| Formula | Symmetry | System | Method | Result |
|---|---|---|---|---|
| rhombohedral HfVCSi | R3m | - | SevenNet-l3i5 (machine-learned potential) | elastic constant C44 87.40 GPa; ν_VRH 0.334; speed of sound (longitudinal, polycrystalline) 5.993 km/s; transverse acoustic velocity vT in polycrystalline form 2.990 km/s; elastic-constant Debye temperature TD 419.8 K |
| trigonal Rb2LiMnH6 | P-3m1 | - | LDA | elastic constant C44 5.72 GPa; maximum atom-resolved spin moment 1.648 μ_B; ν_VRH 0.259; speed of sound (longitudinal, polycrystalline) 3.485 km/s; transverse acoustic velocity vT in polycrystalline form 1.987 km/s; elastic-constant Debye temperature TD 276.2 K |
| tetragonal TiGeO4 | I4_1/amd | in the ZrGeO4 lattice | rigid-ion Morse (force field) | elastic constant C44 61.45 GPa; ν_VRH 0.288; speed of sound (longitudinal, polycrystalline) 7.474 km/s; transverse acoustic velocity vT in polycrystalline form 4.078 km/s; elastic-constant Debye temperature TD 594.6 K |
| tetragonal Ru2NiGeSi2 | P4/mmm | - | SevenNet-l3i5 (machine-learned potential) | elastic constant C44 29.99 GPa; ν_VRH 0.413; speed of sound (longitudinal, polycrystalline) 5.588 km/s; transverse acoustic velocity vT in polycrystalline form 2.153 km/s; elastic-constant Debye temperature TD 310.3 K |
| Ga6AsBi5 | R3 | - | PET-OMAD-S (machine-learned potential) | elastic constant C44 16.75 GPa; ν_VRH 0.295; speed of sound (longitudinal, polycrystalline) 3.110 km/s; transverse acoustic velocity vT in polycrystalline form 1.677 km/s; elastic-constant Debye temperature TD 179.4 K |
| trigonal HfV3Pb2C2 | P3m1 | - | PET-OMAD-S (machine-learned potential) | elastic constant C44 62.05 GPa; ν_VRH 0.281; speed of sound (longitudinal, polycrystalline) 4.524 km/s; transverse acoustic velocity vT in polycrystalline form 2.498 km/s; elastic-constant Debye temperature TD 338.1 K |
| trigonal Cd4TaNbO9 | P3c1 | - | PET-OMat-S (machine-learned potential) | elastic constant C44 25.73 GPa; ν_VRH 0.373; speed of sound (longitudinal, polycrystalline) 5.013 km/s; transverse acoustic velocity vT in polycrystalline form 2.259 km/s; elastic-constant Debye temperature TD 317.8 K |
| Ni7Cu2 | P-31m | - | MEAM (force field) | elastic constant C44 71.15 GPa; ν_VRH 0.299; speed of sound (longitudinal, polycrystalline) 5.673 km/s; transverse acoustic velocity vT in polycrystalline form 3.039 km/s; elastic-constant Debye temperature TD 453.0 K |